Compound  Space group  System  Functional  Remark  Result
Co(CO)3(NO) on the Co/Si-terminated (100) surface of CoSi at an initial CO coverage of 3.4 nm⁻²  -  A = 1.17 nm²  r2SCAN+rVV10//rev-vdW-DF2  the same calculation in rev-vdW-DF2 missed its lab check on clean surfaces; an adsorbed state may be short-lived; it may split as it lands; the slab's lower magnetic state isn't used  adsorption energy (negative values indicate binding) -2.44 eV
bare Ir(111)  -  band of the symmetric N-C stretch of CH3 bonded to N (4 modes per cell) at the reacting site after the step Ti(NMe2)4 → Ti(NMe2)3* + NMe2*, 1.0 nm² cell  rev-vdW-DF2  the product may have lower forms  mean bond distance of the stretching bonds 1.467 Å
N substituting for O near the a-SiO2/a-InGaZnO4 interface  -  d = 3.0 Å from interface 1 into a-InGaZnO4, first shell 1 Ga / 1 In / 2 Zn  DFT-HSE06  one site in one model  total spin magnetic moment (q = +2) 1 μB; d(N–O), shortest bond of the N atom, q = +2 1.343 Å; intrinsic atomic orbital (IAO) partial charge of N in charge state +2 -0.28 e; largest atomic Hirshfeld spin population, on N, charge state +2 0.65 μB
non-crystalline Ga-Zn oxide of metal composition Ga:Zn = 5:1  -  O atom (bonded to 3 Ga; 2.81 Å from the defect) at an O vacancy with one H 3.9 Å away (charge +1; as H on metal; the missing O was bonded to 3 Ga; the metals nearest to the vacant site are Ga at 1.8 Å, Ga at 2.1 Å, Ga at 2.4 Å, Ga at 2.9 Å and Ga at 3.2 Å)  LAK on r2SCAN geometries  such values missed their lab check; a learned potential made the glass  oxygen-17 quadrupolar coupling C_Q 5.60 MHz
lithium- and silicon-codoped wurtzite AlN, with 2.08% and 4.17% of cation sites occupied, respectively  -  fully relaxed, one Al45Si2LiN48 SQS, uniform switching through the layered hexagonal (P6_3/mmc) structure  HSE06 on r2SCAN+rVV10 geometries  not checked against measurements  barrier height for polarization switching 220.1 meV per formula unit
zinc-blende ZnS  F-43m, No. 216  Ag–vacancy defect pair (Ag_Zn–V_Zn), charge -1, atom: Zn with 3 S at 2.25 to 2.28 Å, 4.2 Å from the defect  PBEsol ΔSCF on r2SCAN geometries  such values missed their lab check, which had only other elements  Zn 2p core-level shift relative to the perfect crystal 0.37 eV
gas-phase oxidative addition of SiH2Cl2 to RhH(PF3)3 to form RhH(SiH2Cl)Cl(PF3)3  -  -  PW6B95-D3(BJ)//ωB97X-D3(BJ)  the same calculation in ωB97M-V missed its lab check on transition metals' reaction enthalpies; the path may end in a higher isomer of the product  ΔH_rxn at 298 K -11.7 kJ/mol
B1 CaO with 4 substitutional Sr on the Ca sublattice per 16-formula-unit supercell  -  single quasirandom configuration, fully relaxed at zero pressure  DFT (LDA)  not checked against measurements  mixing energy relative to 0.75 rock-salt CaO + 0.25 rock-salt SrO 54.9 meV per formula unit
cubic HfN  Fm-3m, No. 225  dissolved Cr, element-rich limits at μi = μi(pure element) or where a vacancy formation energy reaches zero, other compounds neglected  PBEsol on r2SCAN geometries  the same calculation in r2SCAN missed its lab check  equilibrium activation energy for diffusion by the Hf vacancy mechanism, relative to its most stable site (Hf-rich limit) 5.12 eV; N-rich equilibrium activation enthalpy of diffusion via V_Hf, with its most stable site as the zero of energy 3.23 eV
CH3CH2NCH2 adsorbed on Al-terminated Ni2Al3(10-11)  -  -  detailed balance with unit sticking on optB88-vdW//rev-vdW-DF2  the same calculation in rev-vdW-DF2 missed its lab check on binding energies  lg(k_des/s⁻¹) at T = 200 °C -9.5; lg(k_des/s⁻¹) at T = 300 °C -4.7; lg(k_des/s⁻¹) at T = 400 °C -1.4
wurtzite AlN  P63mc, No. 186  O–Si defect pair (O_N–Si_Al), charge 0, Cs symmetry, local vibrational mode: the highest of 2, mostly of atoms other than the defect's O and Si, in a phonon gap  DFT-r2SCAN  its lab check passed, but had no case like this  ²⁸Si→³⁰Si isotope shift of the harmonic frequency for the defect's Si atom -1.8 1/cm
amorphous In-Ga-Zn-O (In:Ga:Zn = 5:1:3)  -  O atom (bonded to 2 In and 1 Ga; 2.55 Å from the defect) at an O vacancy (charge +2; the missing O was bonded to 1 In, 1 Ga and 1 Zn; nearest metals Ga at 1.8 Å, Zn at 2.1 Å, In at 2.4 Å, Zn at 3.3 Å and In at 3.4 Å)  DFT-r2SCAN  such values missed their lab check; a learned potential made the glass  oxygen-17 quadrupolar coupling C_Q 5.46 MHz; asymmetry ηQ of the quadrupole coupling tensor 0.69
a 4-atom In cluster on α-cristobalite SiO2(101) with 2.4 OSiMe3 and 2.4 OH per nm²  -  lowest heaped or upright form  r2SCAN+rVV10  may include a change of the surface itself; an atom lies within the surface  minimum intra-cluster In-In bond length 2.86 Å; nearest-neighbor distance to a surface H atom 2.85 Å; cluster net charge from Bader analysis 0.22 e; net Hirshfeld spin moment of the cluster 1.7 μB; energy to detach the cluster from the support with its shape held frozen (positive if bound) 0.63 eV
SiGe (F-43m) with Mg on 6.25% of the Si sites (1.5×10²¹ cm⁻³)  -  ordered alloy, periodic array of neutral dopants, at the undoped r2SCAN lattice, no spin-orbit coupling  LAK on r2SCAN geometries  not checked against measurements; one dopant per cell can't show mixed charge states  ratio of free-hole concentration to dopant concentration 2
otherwise H-covered 2×1 surface of diamond(001)  -  reaction C2H2(g) → C2H2* (addition to dangling bonds; one C atom bonds to the bare site) at a bare C atom, C-H at a neighbouring site, 1.01 nm² periodic surface cell  transition-state theory on HSE06-D3(BJ)//r2SCAN+rVV10  r2SCAN+rVV10 missed its lab check on barriers  log10 of the reaction rate per free site in s⁻¹ from the gas at 1 Torr and 700 °C 3.1; log10 of the reaction rate per free site in s⁻¹ from the gas at 1 Torr and 900 °C 3.2; log10 of the reaction rate per free site in s⁻¹ from the gas at 1 Torr and 1100 °C 3.3
corundum (Al2O3)  -  Zn–vacancy defect pair (Zn_Al–V_O), charge +2, spin 1/2, about C1 symmetry, nucleus: O with 3 Al at 1.84 to 2.03 Å and 1 Zn at 2.01 Å, 2.55 Å from the atom with the most spin  DFT-HSE06  -  isotropic hyperfine interaction with the oxygen-17 nucleus -27.5 MHz; axial component of the ¹⁷O hyperfine tensor, (A∥ − A_iso)/2 -29.0 MHz; site spin magnetisation (Voronoi-cell integration) 0.169 electrons; PAW-sphere s spin population of the atom 0.005 electrons; p-orbital spin population in the atom's PAW sphere 0.149 electrons
cation-codoped polar orthorhombic HfO2 containing Sc (6.25% of cation sites) and V (6.25% of cation sites)  -  fully relaxed, one Hf28Sc2V2O64 SQS, uniform shift-across (SA) switching path through Pbcm, O passing through the cation planes  HSE06 on r2SCAN+rVV10 geometries  -  theoretical energy gap (at the transition state) 3.16 eV
wurtzite ZnO  -  N–S defect pair (N_O–S_O), charge -1, C1 symmetry, local vibrational mode: the 2nd highest of 4  DFT-r2SCAN  its lab check passed, but had no case like this  harmonic vibrational wavenumber 642 1/cm; harmonic vibrational frequency with the defect's ¹⁴N replaced by ¹⁵N 624 1/cm
cubic Al4Sb3As  P-43m, No. 215  substitutional La on the Al site (La_Al), alloy with ordered site occupancies  DFT-HSE06  -  distance between La and its nearest neighbor As in the 0 charge state 2.83 Å; off-centre displacement of the La atom at charge 0 1.11 Å
wet-etch step in which HBr in water breaks the Al-P bond of the AlP cluster model AlCl2(H2O)-PH2  -  explicit solvation by 3 extra waters, 1 molar etchant in preassociated form, bond from metal to entering group formed first  ωB97M-V/SMD//B3LYP-D4  this method missed its lab check; the metal has fewer neighbors than in many solids, so may react far more easily than its film; the metal may hold too few waters; ωB97M-V's barriers on metals are below measured ones  overall free-energy barrier ΔG‡ (25 °C, largest climb from the reactants or any earlier minimum) 45.1 kJ/mol; log10 of the Eyring rate constant per bond (s⁻¹) at 25 °C and 1 M preassociated etchant 4.9
O vacancy with 2 added H atoms near the amorphous HfO2/amorphous InGaZnO4 interface  -  depth in a-InGaZnO4 = 2.0 Å, relative to interface 2  DFT-HSE06  one site in one model; a metastable level; the glass itself may hold the carrier; the passivant doesn't stay bonded at the defect; this method missed its lab check  thermodynamic transition level ε(+3/+2) relative to the valence band maximum of amorphous InGaZnO4 2.24 eV
bare Si0.5Ge0.5(100) in the p(2×2) buckled-dimer reconstruction  -  surface Ge atom (bonded to Si and 3 Ge, and to W of the adsorbate; 1.7 Å below the adsorbate-free surface's top heavy atom) beside reacted WF6 (split into F5W (on Ge and Si) and F (on Si)), coverage = 0.82/nm2  r2SCAN ΔSCF on r2SCAN+rVV10 geometries  its lab check passed, but had no case like this; one random arrangement of the alloy; a 3p hole stands in for the 3d one; other products may be lower; less sure, as electrons probably drifted into a level that the hole pulls down  Ge 3d5/2 binding energy (referenced to the vacuum level of the adsorbate-free surface, calibrated to one measured line) 34.06 eV; Ge 3d5/2 core-level shift with respect to the substrate line 0.15 eV; final-state component of the Ge 3d5/2 CLS (referenced to the substrate line) -0.02 eV
oxygen-vacancy–hydrogen complex near the interface of SiO2-capped polar GaN  -  1.4 Å deep in a-SiO2 on N-face GaN (000-1), interface 2  DFT-HSE06  one site in one model; the passivant doesn't stay bonded at the defect; this method missed its lab check  isotropic HFCC (29Si) of the atom with the largest spin population, charge state +2 -697.3 MHz
the gas-phase dissociation Si(OMe)2(OEt) → Si(OMe)(OEt) + OCH3  -  -  CCSD(T)//ωB97X-D3(BJ)  not checked against measurements  D_0 2.85 eV
beta-Ga2O3  -  Fe–Li defect pair (Fe_Ga–Li_Ga), charge-state-specific ground-state geometry  DFT-r2SCAN  not checked against measurements  Ω_rel at q = 0 -0.6 Å3
diffusion of the pair of substitutional Cl and a vacancy on Si sites along the Σ3 (112)[1-10] symmetric tilt grain boundary in fluorite CoSi2  -  -  DFT-PBEsol  not checked against measurements  segregation energy of the defect from the CoSi2 lattice interior (negative = trapped at the boundary) -1.57 eV
HfZrO4  Pc  La on Zr's site next to N on O's site, polar orthorhombic phase, Hf and Zr in alternate (001) planes, charge 0, at a 3-fold site of O, C1 symmetry  DFT-r2SCAN  -  length of the defect's N-O bond 1.532 Å; total spin moment m_spin 0 μB
reaction iPr-amd* → CH3CH(CH2)NC(CH3)NCH(CH3)CH3* + H* on Ni/Si-terminated NiSi(010) (axes b < a < c)  -  iPr-amd: N,N'-diisopropylacetamidinate  r2SCAN+rVV10//rev-vdW-DF2  not checked against measurements  reaction energy with each species adsorbed separately -0.66 eV
bare Co(0001) surface  -  ordered monolayer of the thiol C11H25NS (R-SH → RS* + ½ H2, R = 11-aminoundecyl), grafting density 4.76 molecules/nm², 1 per simulation cell  BEEF-vdW on rev-vdW-DF2 geometries  not checked against measurements  average reaction energy per adsorbate (uncoated surface and gas as reference, negative = favourable) -1.89 eV; work function of the bare surface 5.13 eV
wurtzite GaN  P63mc  Re on Ga's site, charge +3, spin 1/2, about Cs symmetry, nucleus: N with 1 Re at 1.88 Å and 3 Ga at 2.08 to 2.09 Å, 1.88 Å from the atom with the most spin  r2SCAN on HSE06 geometries  in a test radical the isotropic part was over 25% off the all-electron value  ¹⁴N Fermi contact hyperfine constant 1.93 MHz; axial part b of the ¹⁴N hyperfine interaction (A∥ = a_iso + 2b) 3.93 MHz
[Hf(H3SiO4)(OH)2(H2O)3]⁺ in aqueous solution  -  distorted octahedral, singlet, ligand bound by 1 O, protonated at O ×3; ligand, in any protonation state: silicate  B3LYP-D4/C-PCM with no outer waters  -  Hf–O bond distance to the ligand 2.017 Å; Hf–OH distance 1.983 Å; length of the shortest Hf–OH₂ bond 2.268 Å; longest Hf–OH2 bond length 2.299 Å
a-SiOCN (11 at.% H, Si40O40N18C10H14 supercell)  -  reaction Si-C + HCl → Si-Cl + H-C of one molecule with one Si-C bond, lowest located in a site search for this bond type  r2SCAN+rVV10  this method missed its lab check on reaction energies; the glass is a bond-switching model  E(product) − E(empty glass) − E(free molecule) -2.77 eV